Computed values

At the HISS+SOC level, MoN₂Zr (Pmmn, no. 59) shows a near-Fermi-level density of states (DOS, window half-width ≈ 0.2 eV) of 0.414 states/eV per atom.

At the r²SCAN level, CdHgMg₂Se₅Zn (Cm, no. 8) shows a harmonic average of the effective mass of holes over crystal directions of 0.368 m_e, an arithmetic mean of the Voigt and Reuss shear moduli of 17.87 GPa, a Hill-averaged Young's modulus of 48.14 GPa, a Poisson's ratio (Hill) of 0.347 and a longitudinal wave speed cL in a polycrystal of 3.855 km/s.

According to HSE, Al₃As₂In₄Sb₅ (R3m, no. 160) has a heat of formation of -0.27 eV/atom.

According to optPBE-vdW, Al₃BaPt (I4mm, no. 107) has a lowest zone-centre optic mode frequency (negative when imaginary) of 81.71 cm-1.

According to r²SCAN, Ge₄P₄Ru (P1, no. 1) has a lowest zone-centre optic mode frequency (negative when imaginary) of 139.7 cm-1.

At the TM level, InGa3P3As (R3m) (remark: doubtful: it includes the strain energy of another functional's geometry) shows a heat of formation of -0.26 eV/atom.

According to GGA-PBEsol, Ag₂HgS₂SnTe₂ (Fmm2, no. 42) has a heat of formation of -0.15 eV/atom.

According to r²SCAN, AgIn3Sb2Te2 (P-4m2) (+3% biaxial strain in the (001) plane, other dimensions held) has a lowest zone-centre optic mode frequency (negative when imaginary) of 32.22 cm-1.

At the HSE level, Zn2ZrTiO6 (R3) (remark: without LO-TO splitting) shows a highest optical phonon frequency at Γ of 772 cm-1.

According to MACE-MPA-0 (machine-learned potential), Al₉MoRhW (P312, no. 149) has a bulk modulus K of 140 GPa.

At the LDA level, Ge₂LaSn₂ (P3̄m1, no. 164) shows a theoretical electronic band gap of 0.00 eV.

At the PET-OMAD-S (machine-learned potential) level, Cd₅Se₃Te₂ (Imm2, no. 44) (remark: without LO-TO splitting) shows a highest optical phonon frequency at Γ of 190 cm-1.

According to LDA, Nb has a near-Fermi-level density of states (DOS, window half-width ≈ 0.2 eV) of 1.503 states/eV per atom and an average band velocity magnitude at EF of 5.705 10⁵ m/s.

At the GGA-PBEsol level, HfO₃Zn (R3̄, no. 148) shows a lowest zone-centre optic mode frequency (negative when imaginary) of 107.2 cm-1, an average ε∞ of 4.774, an isotropically averaged refractive index n(λ → ∞) of 2.185 and a refractive index difference ne − no of -0.132.

According to GGA-PBEsol, Fr2CuAgTiTe4 (C222) has a bulk modulus K of 24 GPa.

At the rVV10 level, F₅ScSr (P1̄, no. 2) shows a theoretical electronic band gap of 5.28 eV.